Computed values

compound, symmetry, system, functional, remark, result
SrRu₂Ga₃, "P6/mmm, hexagonal", in the unit cell of CaRu₂Ga₃, DFT (r2SCAN), "doubtful: the average over energy may be far from the value at the Fermi level itself, and can even change the other way", N(E) within ~0.2 eV of EF 0.720 states/eV per atom
ZrTi₂Ru, "P4/mmm, tetragonal", -, DFT (PBEsol), -, N(E) within ~0.2 eV of EF 0.946 states/eV per atom; average Fermi velocity 3.407 10⁵ m/s; G_VRH 72.06 GPa; VRH Young's modulus 185.4 GPa; elastic modulus C11 288.1 GPa; elastic modulus C12 84.07 GPa
ZrIr2Ga, I4/mmm, -, DFT (r2SCAN), -, N(E) within ~0.2 eV of EF 0.233 states/eV per atom; average Fermi velocity 8.618 10⁵ m/s
TiNbWAl, P4mm, at 5 GPa, WC, -, N(E) within ~0.2 eV of EF 0.552 states/eV per atom; average Fermi velocity 2.850 10⁵ m/s
EuZn₃In, "I4mm, tetragonal", -, PBEsol+SOC, -, N(E) within ~0.2 eV of EF 1.308 states/eV per atom; maximum site-projected spin moment 6.478 Bohr magnetons; maximum magnitude of the site-projected orbital moment 0.450 Bohr magnetons
Ca2CuO3, Immm, +1% uniaxial strain along [001], DFT (PBEsol), -, N(E) within ~0.2 eV of EF 0.119 states/eV per atom; strain energy 0.787 meV/atom; uniaxial stress (tension positive) 2.088 GPa
Cu₂HfP₂, "P3̄m1, trigonal", -, HSE12s, -, N(E) within ~0.2 eV of EF 0.073 states/eV per atom
Ti₃Sn, "Pmmn, orthorhombic", in the unit cell of Ti₃Al, HISS, -, N(E) within ~0.2 eV of EF 0.680 states/eV per atom